Calculated properties

At the r²SCAN level, monoclinic hafnium(IV) nitride (C2/m, monoclinic) shows a shear modulus (Hill average) of 133.4 GPa, a Young's modulus (Hill average) of 331.5 GPa, a Poisson's ratio (Hill average) of 0.243, a longitudinal speed of sound in a polycrystal of 6.033 km/s and a transverse speed of sound in a polycrystal of 3.517 km/s. At the MACE-MPA-0 (machine-learned potential) level, Sr2TiPbO6 (Fm-3m) shows a shear modulus (Hill average) of 68.92 GPa, a Young's modulus (Hill average) of 177.4 GPa, an elastic constant C11 of 253.3 GPa, an elastic constant C12 of 81.74 GPa, an elastic constant C44 of 59.51 GPa and a Poisson's ratio (Hill average) of 0.287. At the MACE-MPA-0 (machine-learned potential) level, tetragonal TiHfSb (I4mm, tetragonal) shows a shear modulus (Hill average) of 68.77 GPa, a Young's modulus (Hill average) of 176.1 GPa, an elastic constant C11 of 188.9 GPa, an elastic constant C12 of 116.4 GPa, an elastic constant C13 of 87.60 GPa and an elastic constant C33 of 243.2 GPa. According to MACE-MPA-0 (machine-learned potential), hexagonal Sc4SnB2Se (P-6m2, hexagonal) has a shear modulus (Hill average) of 36.50 GPa, a Young's modulus (Hill average) of 93.63 GPa, an elastic constant C11 of 104.0 GPa, an elastic constant C12 of 58.54 GPa, an elastic constant C13 of 42.02 GPa and an elastic constant C33 of 157.9 GPa. At the PET-MAD-S 1.6 (machine-learned potential) level, hexagonal YGaAlN3 (P63mc, hexagonal) shows a shear modulus (Hill average) of 29.00 GPa, a Young's modulus (Hill average) of 81.90 GPa, an elastic constant C11 of 234.8 GPa, an elastic constant C12 of 105.6 GPa, an elastic constant C13 of 106.1 GPa and an elastic constant C33 of 295.0 GPa. According to PET-OMat-S (machine-learned potential), cubic HfAuGa (F-43m, cubic) has a shear modulus (Hill average) of 49.08 GPa, a Young's modulus (Hill average) of 130.0 GPa, an elastic constant C11 of 169.5 GPa, an elastic constant C12 of 100.5 GPa, an elastic constant C44 of 62.13 GPa and a Poisson's ratio (Hill average) of 0.325. At the MACE-MPA-0 (machine-learned potential) level, rhombohedral Ta2Nb3Mn (R-3m, rhombohedral) shows a shear modulus (Hill average) of 53.13 GPa, a Young's modulus (Hill average) of 145.4 GPa, an elastic constant C11 of 298.7 GPa, an elastic constant C12 of 155.3 GPa, an elastic constant C13 of 148.8 GPa and an elastic constant C33 of 197.8 GPa. According to LDA, trigonal Sn3Ge8Si (P3m1, trigonal) has a shear modulus (Hill average) of 32.95 GPa, a Young's modulus (Hill average) of 84.23 GPa, an elastic constant C11 of 107.0 GPa, an elastic constant C12 of 47.18 GPa, an elastic constant C13 of 31.71 GPa and an elastic constant C33 of 135.4 GPa. According to GGA-PBEsol, orthorhombic Be2C3 (Pnnm, orthorhombic) has a shear modulus (Hill average) of 105.3 GPa, a Young's modulus (Hill average) of 255.2 GPa, a Poisson's ratio (Hill average) of 0.212, a longitudinal speed of sound in a polycrystal of 11.38 km/s and a transverse speed of sound in a polycrystal of 6.880 km/s. At the SevenNet-l3i5 (machine-learned potential) level, hexagonal Sn2PbSi (P-6m2, hexagonal) (remark: doubtful: it relaxed to a cell whose proportions differ from the given one's by over 8%) shows a shear modulus (Hill average) of 9.46 GPa, a Young's modulus (Hill average) of 26.15 GPa, an elastic constant C11 of 47.81 GPa, an elastic constant C12 of 27.58 GPa, an elastic constant C13 of 30.93 GPa and an elastic constant C33 of 62.30 GPa. According to PET-OMat-S (machine-learned potential), orthorhombic ZrHfNiSi3 (Amm2, orthorhombic) has a shear modulus (Hill average) of 58.20 GPa, a Young's modulus (Hill average) of 150.4 GPa, a Poisson's ratio (Hill average) of 0.292, a longitudinal speed of sound in a polycrystal of 5.302 km/s, a transverse speed of sound in a polycrystal of 2.874 km/s and an elastic Debye temperature of 377.3 K. According to rVV10, rhombohedral HfTeH2 (R-3m, rhombohedral) has a shear modulus (Hill average) of 25.91 GPa, a Young's modulus (Hill average) of 66.24 GPa, an elastic constant C11 of 158.2 GPa, an elastic constant C12 of 41.87 GPa, an elastic constant C13 of 14.33 GPa and an elastic constant C33 of 56.44 GPa. At the MACE-MPA-0 (machine-learned potential) level, orthorhombic Ca2CoNiIn4 (Amm2, orthorhombic) shows a shear modulus (Hill average) of 31.01 GPa, a Young's modulus (Hill average) of 77.38 GPa, a Poisson's ratio (Hill average) of 0.248, a longitudinal speed of sound in a polycrystal of 3.859 km/s, a transverse speed of sound in a polycrystal of 2.235 km/s and an elastic Debye temperature of 263.7 K. At the PET-OMAD-S (machine-learned potential) level, L12 niobium trialuminide shows a shear modulus (Hill average) of 42.19 GPa, a Young's modulus (Hill average) of 112.5 GPa, an elastic constant C11 of 134.9 GPa, an elastic constant C12 of 100.4 GPa, an elastic constant C44 of 75.61 GPa and a Poisson's ratio (Hill average) of 0.333. At the GGA-PBEsol level, trigonal Sc3In2GaN6 (P-3m1, trigonal) shows a shear modulus (Hill average) of 102.5 GPa, a Young's modulus (Hill average) of 263.2 GPa, an elastic constant C11 of 384.7 GPa, an elastic constant C12 of 132.4 GPa and an elastic constant C13 of 103.0 GPa. At the HISS level, NiPbO3 (R-3) (remark: doubtful: it relaxed to a cell whose proportions differ from the given one's by over 8%) shows a shear modulus (Hill average) of 17.85 GPa, a Young's modulus (Hill average) of 43.47 GPa, an elastic constant C11 of 165.9 GPa, an elastic constant C12 of 45.87 GPa, an elastic constant C13 of 2.24 GPa and an elastic constant C33 of 2.99 GPa. According to r²SCAN, cubic La4Pd3PtBi4 (P-43m, cubic) has a shear modulus (Hill average) of 34.73 GPa, a Young's modulus (Hill average) of 90.63 GPa, an elastic constant C11 of 136.6 GPa, an elastic constant C12 of 47.84 GPa, an elastic constant C44 of 29.44 GPa and a Poisson's ratio (Hill average) of 0.305. At the PET-OMat-S (machine-learned potential) level, monoclinic Pb6S2Se3Te (C2/m, monoclinic) shows a shear modulus (Hill average) of 20.33 GPa, a Young's modulus (Hill average) of 51.92 GPa, a Poisson's ratio (Hill average) of 0.277, a longitudinal speed of sound in a polycrystal of 2.924 km/s, a transverse speed of sound in a polycrystal of 1.623 km/s and an elastic Debye temperature of 173.3 K. According to GGA-PBEsol, trigonal Ti2Si3C5 (P3m1, trigonal) has a shear modulus (Hill average) of 89.81 GPa, a Young's modulus (Hill average) of 233.9 GPa, an elastic constant C11 of 365.9 GPa, an elastic constant C12 of 110.1 GPa and an elastic constant C13 of 115.5 GPa. At the PET-MAD-S 1.6 (machine-learned potential) level, orthorhombic rubidium pentafluoroantimonate (Cmcm, orthorhombic) shows a shear modulus (Hill average) of 12.27 GPa, a Young's modulus (Hill average) of 31.64 GPa, a Poisson's ratio (Hill average) of 0.289, a longitudinal speed of sound in a polycrystal of 3.093 km/s, a transverse speed of sound in a polycrystal of 1.684 km/s and an elastic Debye temperature of 211.1 K. At the PET-OMAD-S (machine-learned potential) level, triclinic Ru4Al3In9 (P1, triclinic) shows a shear modulus (Hill average) of 55.02 GPa, a Young's modulus (Hill average) of 139.2 GPa, a highest zone-centre vibration of the computed cell of 356.9 cm⁻¹, an energy of mixing from RuIn3 and RuAl3 in the P42/mnm structure of 25.51 meV/atom, a Poisson's ratio (Hill average) of 0.265 and a longitudinal speed of sound in a polycrystal of 4.745 km/s. According to GGA-PBEsol, Mg2Zn5S5Te2 (R3m) has a shear modulus (Hill average) of 24.76 GPa, a Young's modulus (Hill average) of 65.45 GPa, an elastic constant C11 of 96.86 GPa, an elastic constant C12 of 46.24 GPa and an elastic constant C13 of 39.06 GPa. At the PET-OMat-S (machine-learned potential) level, rhombohedral Cd2InSbO6 (R3, rhombohedral) shows a shear modulus (Hill average) of 61.02 GPa, a Young's modulus (Hill average) of 159.6 GPa, an elastic constant C11 of 254.8 GPa, an elastic constant C12 of 125.1 GPa, an elastic constant C13 of 86.16 GPa and an elastic constant C33 of 175.2 GPa. At the MACE-MPA-0 (machine-learned potential) level, trigonal LaHfNi2Ge2 (P-3m1, trigonal) shows a shear modulus (Hill average) of 57.84 GPa, a Young's modulus (Hill average) of 147.5 GPa, an elastic constant C11 of 220.7 GPa, an elastic constant C12 of 80.54 GPa, an elastic constant C13 of 56.93 GPa and an elastic constant C33 of 168.5 GPa.